Calculated properties

At the RPBE level, H diffusion along the Σ3 (110) twist grain boundary in bcc Mo (remark: the same calculation in r2SCAN missed its lab check) shows an energy of substitutional H above the most favourable H configuration there of 2.03 eV and an interstitial hydrogen energy relative to the most stable hydrogen state there of 0.00 eV.
At the PW6B95-D3(BJ)//ωB97X-D3(BJ) level, the gas-phase protolysis Al(CH3CH(CH3)O)(CH3)2 + HI → Al(CH3CH(CH3)O)(CH3)I + CH4 (remark: the same calculation in ωB97M-V missed its lab check on activation energies) shows an activation enthalpy at 298 K relative to the separated reactants on the singlet surface of 7.0 kJ mol⁻¹.
According to PBEsol, the band of the Si-H stretch of SiH bonded to three Si (mixed with the As-H stretch of AsH2 bonded to Si; 3 modes per cell) at the reacting site after the step AsH3(g) → AsH2* + H* (at two bonded surface atoms (bare Si and bare Si)) on Si(110) covered with hydrogen except at the reacting site (1.3 nm² cell) (remark: not checked against measurements; the product may have lower forms; rough, from few k-points) has an IR intensity per cell summed over both in-plane directions of 150 km/mol.
At the RPBE//rev-vdW-DF2 level, cleavage of SiH$_{2}$I$_{2}$* into SiHI$_{2}$* + H* on a CoSi$_{2}$(111) slab terminated by Si and pre-covered by 0.7 iPr-dad per nm² (1.49 nm² cell, iPr-dad: 1,4-diisopropyl-1,4-diazabutadiene) (remark: not checked against measurements) shows a ΔE of reaction with adsorbates at infinite separation of -0.97 eV.
According to r²SCAN, a defect pair of La-site Zr and La-site Y in hexagonal La$_{2}$O$_{3}$ (charge -1, atom: Y with 6 O at 2.21 to 2.45 Å, part of the defect) has a net Bader charge on Y in the ground state of 2.19 e.
At the RPBE//rev-vdW-DF2 level, CH$_{3}$CCH(ads) → CH$_{3}$CC(ads) + H(ads) on HfN(100) with mixed Hf/N termination shows an activation energy (E$_{a}$) relative to the adsorbed reactant state of 1.08 eV and a TS energy vs. gas-phase reactant of -0.12 eV.
At the PBEsol level, magnesium- and hafnium-codoped wurtzite AlN, with 16.7% and 16.7% of cation sites occupied, respectively ((0001) film at +2% biaxial strain, one quasi-random Al32Mg8Hf8N48 cell, lowest unconstrained path found for polarization reversal in 48 formula units) (remark: not checked against measurements) shows a barrier height for polarization switching of 50.4 meV per formula unit.
According to HSE06, Li on Ga's site next to Zr on Ga's site in beta-Ga2O3 (C2/m) (charge +1, spin 1, on the Ga site with 4 O at a mean 1.84 Å and the Ga site with 6 O at a mean 2.00 Å, about C1 symmetry, nucleus: Li with 4 O at 1.82 to 1.95 Å, part of the defect, 1.95 Å from the atom with the most spin) has a smallest-magnitude principal component of the ⁷Li HFC tensor of -0.74 MHz, a ⁷Li principal hyperfine coupling constant of intermediate magnitude of -2.35 MHz and a largest-magnitude principal value of the ⁷Li hyperfine tensor of -6.34 MHz.
At the r²SCAN+rVV10 level, Co diffusion along the coincidence interface of Cu(111) with two sheets of 2H-MoS2 (matched at 19:12 surface cells, rotated by 6.6°, MoS2 strained by -0.2% and -0.2%) (remark: the same calculation in r2SCAN missed its lab check; an idealized interface) shows a vacancy-mediated migration barrier of substitutional Co on Cu sites along [-101], as an Co–vacancy pair of 1.05 eV, a vacancy-mediated migration barrier of substitutional Co on Cu sites along [1-21], as an Co–vacancy pair of 1.05 eV, a Co interstitial(cy) migration barrier along [-101] of 1.58 eV and a Co interstitial(cy) migration barrier along [1-21] of 1.58 eV.
According to HISS, Sr on Hf's site next to a vacancy of O in monoclinic HfO2 (P21/c) (on the O site with 3 Hf neighbours at a mean 2.08 Å, net spin 0 μB at charge +2 and 1 μB at charge +1, in a metastable form at charge +1) (remark: one charge is never the lowest (negative U); such values missed their lab check) has a vertical photoluminescence energy for electron capture at charge +2 of 0.69 eV and an E$_{abs}$ for electron photoemission to the conduction band from q = +1 (vertical) of 3.50 eV.
According to r²SCAN with HSE06 band edges + a polaron self-interaction correction, Ba-site Bi in rhombohedral BaTiO$_{3}$ (in the growth that favours it most, with chemical potentials relative to the elements of 0 eV for Bi and -4.71 eV for Ba) (remark: not checked against measurements) has an energy of formation for net charge 0 with the electron chemical potential at the VBM of 1.07 eV.
According to r²SCAN, an In atom (bonded to 6 O; 3.67 Å from the defect) at an O vacancy holding two H (charge 0; as two H on metals; the missing O was bonded to 4 In; nearest metals In at 2.1 Å, In at 2.2 Å, In at 2.4 Å, In at 2.6 Å and In at 3.8 Å) in amorphous InGaZnO_x (In/Ga/Zn molar ratio 3/1/1) (remark: such values missed their lab check, which had only other elements; a learned potential made the glass; the structure isn't a minimum in HSE06) has a quadrupole coupling constant C_Q of ¹¹⁵In of -206 MHz and a quadrupolar asymmetry parameter η$_{Q}$ of 0.78.
At the rev-vdW-DF2 level, the band of the bend of OH bonded to Ga and W (mixed with the symmetric Ga-O stretch of OH bonded to Ga and W; the 2nd highest in wavenumber of 3 such; one mode per cell) at the reacting site after the step O-WF5* + H2O → O-WF4(OH)* + HF (earlier: WF6 binds at O-H and loses F as HF) on amorphous InGaZnO4 with 6.9 OH per nm² (1.2 nm² cell) (remark: such values missed their lab check in r2SCAN+rVV10; one small patch, and a learned potential made the glass; the product may have lower forms) shows a harmonic vibrational frequency of 676 cm^-1.
At the r²SCAN level, an O atom (bonded to 3 Ga and 1 Zn; to 2 Ga and 1 Zn without the defect; 3.96 Å from the defect) at interstitial H (charge +1; as a hydroxyl; nearest metals Zn at 2.4 Å, Ga at 2.4 Å, Ga at 2.6 Å, Zn at 2.6 Å and Ga at 2.8 Å) in amorphous Ga-Zn oxide (Ga:Zn = 2:1) (remark: such values missed their lab check; a learned potential made the glass; includes a lasting rearrangement of the glass) shows an electric quadrupole coupling constant C_Q of the O-17 nucleus of -2.60 MHz and a quadrupolar asymmetry parameter η$_{Q}$ of 0.78.
According to LDA, B-doped anatase TiO$_{2}$ (3 B substituting for Ti and 1 interstitial B per 12 formula units) (lowest arrangement found, stress-free) (remark: the same calculation in r2SCAN+rVV10 missed its lab check; the rutile cell is partly reconstructed; the rutile cell can't hold a distortion that may lower it; these methods wrongly put other TiO2 phases below rutile) has a relative energy (rutile = 0) of 45.3 meV per formula unit.
At the r²SCAN molecular dynamics level, the recoil ejection of CuCl from the surface of (100) surface of copper, initially bare, with 1.0 chlorine atoms added per square nanometer (kick along the outward normal to the group CuCl as a whole with ligands that it shared with its neighbours, which has 8 Cu-Cu and 3 Cl-Cu bonds to the surface and whose Cu lies 1.67 Å below the highest atom, 1.01 nm² cell at 0 K, one trajectory after a recoil of 5.193 eV) shows a sum of the sphere-projected local magnetic moments on the CuCl at 186.65 fs of 0.00 Bohr magnetons.
According to ωB97M-V/SMD//B3LYP-D4 with no outer waters, the [Bi(C$_{6}$H$_{4}$O$_{2}$)(OH)(H$_{2}$O)$_{2}$] species in an aqueous medium (roughly square pyramidal, singlet, ligand bound by 2 phenolic O; ligand, in any protonation state: catecholate) has a lowest Wiberg bond order from Bi to the ligand's phenolic O of 0.52, a highest Wiberg bond order from Bi to the ligand's phenolic O of 0.53, a Bi–OH Wiberg bond index of 0.65, a lowest Bi–H2O bond order (Wiberg) of 0.14 and a largest Bi–water Wiberg bond order of 0.15.
At the harmonic transition-state theory on RPBE//rev-vdW-DF2 level, the reaction Ir(CH2CHCHCH2)(Cp)* → Ir(CH2CHCHCH2)* + (Cp)* on Ir(111) precovered with 5.6 NH per nm² (1.61 nm² cell) (remark: the layer has a lower arrangement that the search missed; counts from the reactant's rearranged layer; the top may be too high, as its layer is in a higher form than the reactant's; the search may have missed a lower arrangement of the layer; DFT didn't follow the whole path; may be too fast, as any rise to the separated fragments isn't counted) shows a log10 of the reactive uptake coefficient at 300 °C, excluding site blocking by the layer of -34.0.
According to r²SCAN, a single oxygen vacancy near the interface between (100)-oriented orthorhombic HfO$_{2}$ and the amorphous Al$_{2}$O$_{3}$ beneath it (5.8 Å into the orthorhombic HfO2 from interface 2, at a site bonded to 3 Hf) (remark: one site in one model; the same calculation in HSE06 missed its lab check) has a defect charge transition energy (+2/+1) above the valence band edge of orthorhombic HfO$_{2}$ of 2.88 eV, a defect charge transition energy (+1/0) above the valence band edge of orthorhombic HfO$_{2}$ of 3.39 eV and a defect charge transition energy (0/-2) above the valence band edge of orthorhombic HfO$_{2}$ of 4.56 eV.
According to r²SCAN on HSE06 geometries, a defect pair of In-site Sn and O-site N in bixbyite In$_{2}$O$_{3}$ (No. 206) (charge +1, spin 1/2, on the In site with 6 O at a mean 2.18 Å, about C1 symmetry, nucleus: In with 5 O at 2.09 to 2.24 Å and 1 N at 2.51 Å, 2.51 Å from the atom with the most spin) has a NQCC of ¹¹⁵In of -146 MHz and a spin-up minus spin-down electron count in the atom's Voronoi cell of 0.011 electrons.
At the DLPNO-CCSD(T)/CBS//B3LYP-D4 plus ωB97M-V/SMD solvation level, the aqueous cleavage of the Si-O bond of Si(OH)3-OH by water (helped by F⁻) (3 further explicit waters, etchant at 1 mol/L, associative path) (remark: this method missed its lab check; the change with temperature is unreliable) shows a per-bond log10 TST rate (rate in s⁻¹) for 1 M etchant at T = 80 °C of -2.4.
According to r²SCAN, cleavage fracture on (100) planes in cubic CdSe (No. 216) (cut between atomic planes 1.53 Å apart, with Se outermost on one side and Cd on the other) has an areal density of broken bonds of 10.6 per nm² and a longitudinal elastic constant normal to the plane of 63 GPa.
According to r²SCAN, Ar migration by the interstitial mechanism in Ti2AlC (P63/mmc) (on the way Ar takes a site of Al and pushes that atom out, at the highest saddle for diffusion in three dimensions, Ar next to 3 Ti and 1 C and 3 Al, host C displaced off the lattice sites) has a ħω of Ar (softer of two modes perpendicular to the path, fixed host) of 48 meV and a higher Ar vibrational frequency ħω normal to the jump path in a rigid host lattice of 50 meV.
According to r²SCAN, an O atom (neighbours Ga at 1.88 Å (which has 3 O), Zn at 1.92 Å (4 O), In at 2.09 Å (5 O); 2.92 Å from the defect) at an O vacancy (charge 0; the missing O was bonded to 3 Ga and 1 Zn; nearest metals Ga at 1.4 Å, Ga at 1.8 Å, Ga at 2.4 Å, Zn at 2.5 Å and Ga at 3.7 Å) in amorphous InGaZnO_x (In/Ga/Zn molar ratio 1/4/1) (remark: such values missed their lab check; a learned potential made the glass) has an electric quadrupole coupling constant C_Q of the O-17 nucleus of 5.26 MHz and a quadrupolar asymmetry parameter η$_{Q}$ of 0.49.